Calculated properties

HSE06 run on orthorhombic CrVO4 finished: mean free path above which phonons carry half of the heat at 300 K (Boltzmann transport, HSE06) = 74.8 nm, four-phonon scattering fraction for heat-carrying phonons at 300 K (BTE, HSE06) = 3.2 %
HSE06 run on NaTlNiF6 (P-31c) finished: mean free path above which phonons carry half of the heat at 300 K (Boltzmann transport, HSE06) = 11.7 nm, four-phonon scattering fraction for heat-carrying phonons at 300 K (BTE, HSE06) = 13.3 %
HSE06 run on YTi2O5 (Pmn21) finished: mean free path above which phonons carry half of the heat at 300 K (Boltzmann transport, HSE06) = 13.0 nm, four-phonon scattering fraction for heat-carrying phonons at 300 K (BTE, HSE06) = 4.9 %, ratio of polycrystalline to single-crystal lattice thermal conductivity for 50 nm grains at 300 K in HSE06 = 73.2 %
HSE06 run on Gd3AlO6 (Cmc21) finished: mean free path above which phonons carry half of the heat at 300 K (Boltzmann transport, HSE06) = 46.3 nm, four-phonon scattering fraction for heat-carrying phonons at 300 K (BTE, HSE06) = 7.1 %
HSE06 run on Na2CuFeO4 (P2/m) finished: mean free path above which phonons carry half of the heat at 300 K (Boltzmann transport, HSE06) = 23.7 nm, four-phonon scattering fraction for heat-carrying phonons at 300 K (BTE, HSE06) = 6.2 %
HSE06 run on rhombohedral FeF3 (R-3c) finished: mean free path above which phonons carry half of the heat at 300 K (Boltzmann transport, HSE06) = 2.9 nm, four-phonon scattering fraction for heat-carrying phonons at 300 K (BTE, HSE06) = 16.3 %
HSE06 run on ZnMnF6 (R-3) finished: mean free path above which phonons carry half of the heat at 300 K (Boltzmann transport, HSE06) = 12.3 nm, four-phonon scattering fraction for heat-carrying phonons at 300 K (BTE, HSE06) = 20.7 %